DFT results

Task: estimate the r2SCAN on r2SCAN+rVV10 geometries result for a C atom (in a molecule with no bond to the surface; bonded to 3 H and Hf) of intact adsorbed Hf(MeCp)2Me(OMe) on hydroxylated α-cristobalite SiO2(101) (single silanols, 4.9 OH/nm²) (surface coverage 0.61 nm⁻²).
Answer: Bader effective charge of carbon in the ground state -0.42 e, Bader charge on core-ionised C, counting the hole's positive charge -1.21 e and Bader electrons gained by the adsorbate upon core-hole creation (overestimates the charge transfer) 0.05